Simulation summary

TlAgS3 (Pnma) by r2SCAN+rVV10 → dNN(S–S) 2.08 Å, shortest Ag–S distance 2.40 Å, shortest Tl–S distance 3.12 Å